Simulation summary

Compound	Symmetry	Case	Functional	Remark	Result
(11-20) WMo2AlN4 surface	P3m1, trigonal	7.4 Å slab	HSE06 hybrid DFT	doubtful: it includes the strain energy of another functional's geometry	surface energy σ 1.2 J m⁻²
Li2UN2	P-3m1, trigonal	neutral point defect V(U), 30 atoms per supercell, pure elements as reference	DFT (PBEsol)	-	defect formation energy 0.5 eV
Hf3Zr3Ti2N8	Cm	neutral N interstitial, 48-atom cell, from the pure elements	OFR2	doubtful: it includes the strain energy of another functional's geometry	defect formation energy 2.5 eV
AuCoF6	P-1	-	rMS-RPBEl	doubtful: it includes the strain energy of another functional's geometry	E_form -1.2 eV/atom
Zn3Al4Ga	R-3m, rhombohedral	-	r2SCAN meta-GGA	-	mass density 4.991 g/cc; mean NN distance 2.748 Å; unit cell dimension a 5.717 Å; unit-cell edge length c 13.18 Å; average bond length from Ga to its 6 closest atoms 2.748 Å; average bond length from Al to its 6 closest atoms 2.748 Å
(10-11) W7Cr6 surface	R-3m, rhombohedral	12.4 Å slab	r2SCAN meta-GGA	-	workfunction 4.5 eV
Ca3Mg2Al	P2/m, monoclinic	neutral point defect V(Mg) (next to 8 Ca and 6 Mg), 48-atom simulation cell	r2SCAN meta-GGA	doubtful: the result may have an error that comes from the set-up or the analysis	mean outward displacement of first-shell atoms from the defect site 0.034 Å
(10-10) V3Cr3Ge2 surface	R32, rhombohedral	3.8 Å slab	HSE06 hybrid DFT	-	workfunction 4.3 eV
(010) Si2CGe surface	C2/m, monoclinic	5.3 Å slab	MVS	-	theoretical band-gap energy 0.0 eV
MgZn5SSe5	Pm, monoclinic	neutral point defect V(Zn) (site 1 of 5), 24 atoms per supercell, pure elements as reference	DFT (PBEsol)	-	defect formation energy 3.3 eV
ordered W0.75Mo0.25Se0.25Te1.75	P3m1, trigonal	-	HSE06 hybrid DFT	-	theoretical maximum gap around the Fermi energy 1.022 eV; theoretical energy gap between occupied and unoccupied states 1.022 eV
(110) Mn surface	Pm-3n, cubic	8.5 Å slab	SOGGA	doubtful	N(E) within ~0.2 eV of EF 1.549 states/eV per atom; degree of spin polarisation around EF 4.83 %; maximum site-projected spin moment 2.878 Bohr magnetons
(100) Rb2PbO3 surface	Pnma, orthorhombic	9.1 Å slab	DFT (PBEsol)	-	theoretical direct gap Eg,dir 0.241 eV
SrLaPd2As2	P-3m1, trigonal	-	DFT (PBEsol)	-	E_form -1.1 eV/atom
ordered AlTeCl0.5Br0.5	Cm, monoclinic	neutral point defect V(Cl), 36-atom simulation cell	r2SCAN+D3(BJ)	-	total magnetization of the cell 1 Bohr magnetons; maximum site-projected spin moment 0.346 Bohr magnetons
TiNi2Si2	P4/nmm	(100) surface, 5.4 Å film	MACE-MPA-0 (machine-learned potential)	-	surface energy σ 1.9 J m⁻²
ScCu5	P6/mmm, hexagonal	point defect Pd(Cu) (6-fold site), dopant: Pd, 3.33%	vdW-DF3-opt1	-	N(E) within ~0.4 eV of EF 0.565 states/eV per atom
Sr2CdSb2	Cmc2_1, orthorhombic	-	DFT (PBEsol)	-	volume per atom 33 Å³ per atom
Ge11Si	Pm, monoclinic	neutral point defect V(Si), 48-atom simulation cell	r2SCAN meta-GGA	-	mean outward displacement of first-shell atoms from the defect site -0.234 Å; largest host-atom relaxation distance 0.259 Å
La2AgSi3	P-6m2, hexagonal	-	r2SCAN meta-GGA	-	unit cell dimension a 4.258 Å; unit-cell edge length c 8.710 Å; mass density 5.705 g/cc; mean NN distance 2.726 Å; minimum distance between any two atoms 2.459 Å
AlV3O6	Cm	-	DFT (PBEsol)	-	net spin moment 0.5 μB/atom
(110) Hf5Fe4Zn surface	P4/mmm, tetragonal	6.6 Å slab	CHGNet 0.3.0 (machine-learned potential)	-	surface energy σ 1.2 J m⁻²
(001) TiAl8 surface	I4/mmm, tetragonal	7.8 Å slab	r2SCAN meta-GGA	-	mean NN distance 2.763 Å; slab thickness d between the centres of the outermost atoms 6.008 Å; minimum distance between any two atoms 2.710 Å
hexagonal FeNiGe	-	-	N12	not the ground state	N(E) within ~0.2 eV of EF 1.135 states/eV per atom; degree of spin polarisation around EF -55.16 %; maximum site-projected spin moment 2.107 Bohr magnetons
(100) MoCoNi2Si5 surface	Imm2, orthorhombic	7.6 Å slab	HSE06 hybrid DFT	-	workfunction 4.5 eV
(110) V2MoCr surface	Fm-3m, cubic	10.5 Å slab	DFT-LDA	-	workfunction 4.9 eV
A15 V3Pd	Pm-3n	-	DFT (PBEsol)	-	incompressibility 216 GPa
Sc6PtSeS	P-6	-	MS0	-	volume per atom 20 Å³ per atom
ordered In0.125Ga0.875P0.25As0.75	Cmm2, orthorhombic	neutral point defect As(Ga) (site 1 of 5), 32 atoms per supercell, pure elements as reference	WC	doubtful: it includes the strain energy of another functional's geometry	defect formation energy 2.2 eV
(11-20) FeIr2 surface	P-3m1, trigonal	5.3 Å slab	MACE-MPA-0 (machine-learned potential)	-	surface energy σ 2.8 J m⁻²
(001) pseudobrookite-type Sc2TiO5 surface	-	10.0 Å slab	HSE06 hybrid DFT	-	theoretical direct gap Eg,dir 5.463 eV
Co2Pd3Ni	Cm	-	DFT (PBEsol)	-	N(E) within ~0.4 eV of EF 1.183 states/eV per atom; degree of spin polarisation around EF -64.19 %; maximum site-projected spin moment 1.945 Bohr magnetons